DFT results

[rev-vdW-DF2] NbAl [P2₁/m, #11], cell parameters taken from VAl: theoretical bandgap energy = 0.0 eV
[DFT (r2SCAN)] wurtzite magnesium telluride, -2% uniaxial strain parallel to [11-20]: lattice parameter a = 4.584 angstrom, lattice parameter c = 7.489 angstrom, ρ = 3.757 g/cm^3, avg. NN distance rNN = 2.788 angstrom, min. Mg–1NN distance = 2.788 angstrom, d_max from Mg to its first coordination shell = 2.802 angstrom; vs lab value: unstrained MgTe (wurtzite (B4), P63mc): a = 4.53, c = 7.36 Å; unstrained MgTe (wurtzite, P63mc): density 3.85 g/cm³
[MACE-MPA-0+D3(BJ) (machine-learned potential)] MgHfN₂ [I-42d, #122]: average volume per atom = 14 A^3/atom
[r2SCAN+D3(BJ)] C4O6 [P21/c], at 4 GPa: average volume per atom = 10 A^3/atom
[hybrid DFT (HSE06)] La₂ScSnN [P4/mmm, #123] (remark: doubtful: it includes the strain energy of another functional's geometry): formation energy per atom = -1.1 eV atom⁻¹
[RS-DDH] Zr₂Sn₂PtS₁₀ [P-3m1, #164]: theoretical minimum direct band gap = 1.938 eV
[DFT (LDA)] LaGa₃Al₄ [P4/mmm, #123]: average volume per atom = 19 A^3/atom
[DFT (PBEsol)] TaW₃ [P4/nmm, #129]: elastic stiffness constant C33 = 483.4 GPa, elastic stiffness constant C44 = 128.1 GPa, Poisson's ratio νH in the Hill approximation = 0.299, longitudinal wave velocity of the polycrystalline aggregate = 5.014 km/s, transverse sound velocity vt of the polycrystalline aggregate = 2.685 km/s, θD from the mean sound velocity = 353.6 K